First-principles data

crystal, system, method, remark, ¹⁷O C_Q [MHz]
amorphous Ga-Zn oxide (Ga:Zn = 5:1), "O atom (bonded to 3 Ga; 3.15 Å from the defect) at an O vacancy holding two H (charge +2; as one H on metal and a hydroxyl; the missing O was bonded to 3 Ga; nearest metals Ga at 1.8 Å, Ga at 1.9 Å, Ga at 2.2 Å, Ga at 3.4 Å and Ga at 3.7 Å)", HSE06 on r²SCAN geometries, such values missed their lab check; a learned potential made the glass, 6.01
amorphous InZnO_x (In/Zn = 1/2), "O atom (bonded to 1 In and 2 Zn; 2.62 Å from the defect) at interstitial H (charge -1; as H on metal; nearest metals Zn at 1.6 Å, In at 1.9 Å, Zn at 2.7 Å, Zn at 2.8 Å and Zn at 2.8 Å)", HSE06 on r²SCAN geometries, "such values missed their lab check; a learned potential made the glass; the structure isn't a minimum in HSE06; usually not the lowest form at this charge; the sign means little, as η is near 1", 4.21
amorphous GaZnO_x (Ga/Zn = 2/1), "O atom (bonded to 1 Ga and 3 Zn; 2.60 Å from the defect) at interstitial H (charge -1; as H on metal; nearest metals Zn at 1.7 Å, Zn at 1.8 Å, Zn at 1.9 Å, Ga at 3.1 Å and Ga at 3.5 Å)", LAK on r²SCAN geometries, such values missed their lab check; a learned potential made the glass; usually not the lowest form at this charge; includes a lasting rearrangement of the glass, -3.36
amorphous GaZnO_x (Ga/Zn = 1/2), "O atom (bonded to 1 Ga and 2 Zn; 3.57 Å from the defect) at interstitial H (charge -1; as a hydroxyl; nearest metals Ga at 2.3 Å, Zn at 2.4 Å, Ga at 2.7 Å, Ga at 2.8 Å and Zn at 2.9 Å)", LAK on r²SCAN geometries, "such values missed their lab check; a learned potential made the glass; metals trap two of the electrons, and in HSE06 such forms are almost never as stable as charge +1", 4.08
amorphous InGaZnO₄, "O atom (bonded to 2 In and 2 Ga; 3.01 Å from the defect) at interstitial H (charge -1; as H on metal; nearest metals In at 1.7 Å, Ga at 2.4 Å, In at 2.6 Å, In at 3.1 Å and In at 3.2 Å)", HSE06 on r²SCAN geometries, such values missed their lab check; a learned potential made the glass; usually not the lowest form at this charge, 2.02
a-InGaZnO (In:Ga:Zn = 1:3:6), "O atom (bonded to 1 Ga and 3 Zn at 1.89 to 2.17 Å), undefected host, quenched structure no. 3", LAK on r²SCAN geometries, "such values missed their lab check; a learned potential made the glass; the sign means little, as η is near 1", 2.94
a-InGaZnO (In:Ga:Zn = 3:1:2), "O atom (bonded to 2 In and 1 Ga at 1.82 to 2.15 Å), undefected host, quenched structure no. 3", r²SCAN with semicore states, such values missed their lab check; a learned potential made the glass, 4.41
a-InGaZnO (In:Ga:Zn = 4:1:1), "O atom (bonded to 4 In; 3.85 Å from the defect) at interstitial H (charge -1; as a hydroxyl; nearest metals In at 2.4 Å, Zn at 2.6 Å, In at 2.8 Å, In at 2.8 Å and In at 3.1 Å)", HSE06 on r²SCAN geometries, "such values missed their lab check; a learned potential made the glass; metals trap two of the electrons, and in HSE06 such forms are almost never as stable as charge +1; includes a lasting rearrangement of the glass", -3.04